a-LaAlO₃, one H2 molecule, at one cell's bottleneck, in a ring of 1 Al, 3 La and 4 O atoms, centred 1.83 Å from the nearest atom of the undisturbed glass, closest contact H to O 1.89 Å | rev-vdW-DF2 on r2SCAN+rVV10 geometries (remark: not checked against measurements; a learned potential made the glass; for the intact gas, which may also react with the glass; a lower path may be missing) | activation energy for permeation, from the gas phase to the top of the easiest path through the glass 1.39 eV
amorphous As2Se3, one HF molecule, at one cell's bottleneck, centred 1.81 Å from the nearest atom of the undisturbed glass, closest contact H to Se 2.14 Å | rev-vdW-DF2 on r2SCAN+rVV10 geometries (remark: not checked against measurements; a learned potential made the glass; a lower path may be missing) | activation energy for permeation, from the gas phase to the top of the easiest path through the glass 0.29 eV | diffusion energy barrier ΔE_diff (top of the easiest pathway through the glass, with the lowest-energy site as zero) 0.74 eV
amorphous TiSi2O6, one Ar atom, at one cell's bottleneck, in a ring of 3 Ti, 4 Si and 7 O atoms, centred 2.19 Å from the nearest atom of the undisturbed glass, closest contact Ar to O 2.59 Å | r2SCAN on r2SCAN+rVV10 geometries (remark: not checked against measurements; a learned potential made the glass) | activation energy for permeation, from the gas phase to the top of the easiest path through the glass 1.71 eV
amorphous InGaZnO4, one N2 molecule | rev-vdW-DF2 on r2SCAN+rVV10 geometries (remark: not checked against measurements; a learned potential made the glass; in some cells the gas reacts beyond the saddle, or the gas is partly an ion, which semilocal DFT favours, or a lower path may be missing, or what the saddle joins is unconfirmed, or the barrier is only a lower bound for its path, or one of the path's saddles is unconfirmed, so the barrier may be too low) | 5-cell median of the bottleneck energy on the easiest permeation path through the glass, relative to the permeant in vacuum 3.81 eV | median diffusion activation energy ED (5 cells, maximum along the most favourable pathway through the glass, measured from the most stable site) 2.56 eV